aluminum nitride, yttrium-boron pair (Y_Al–B_Al), charge +1, spin 1/2, about Cs symmetry, nucleus: Al with 4 N at 1.87 to 1.94 Å, 1.94 Å from the atom with the most spin; PBEsol on HSE06 geometries; quadrupole coupling eQVzz/h of ²⁷Al: 5.86 MHz; net spin on the atom (in its Voronoi cell): 0.002 electrons
α-aluminum oxide (R-3c), chlorine-calcium pair (Cl_O–Ca_Al), charge +1, spin 1/2, about C1 symmetry, nucleus: Al with 6 O at 1.80 to 2.04 Å, 2.01 Å from the atom with the most spin; PBEsol on HSE06 geometries; quadrupole coupling eQVzz/h of ²⁷Al: 5.40 MHz; net spin on the atom (in its Voronoi cell): -0.005 electrons